HSE06 gives the F(i)-Be(Ga) complex in α-GaN (remark: Be_Ga–F_i can rearrange into a lower defect; F_i can rearrange into a lower defect) a binding energy of the complex for Fermi level in the middle of the gap (isolated defects minus complex) of 0.06 eV, a binding energy of the complex for Fermi level at the conduction band minimum (isolated defects minus complex) of -0.55 eV and a binding energy of the complex for neutral defects (isolated defects minus complex) of 2.17 eV. PBE0 predicts that the Li(Ga)-Ca(Ga) complex in monoclinic Ga2O3 (remark: the host may rearrange around Ca_Ga–Li_Ga(+1)) has a binding energy of the complex for (Ca(Ga)-Li(Ga))^• from Ca(Ga)^× + Li(Ga)^• (isolated defects minus complex) of 1.58 eV.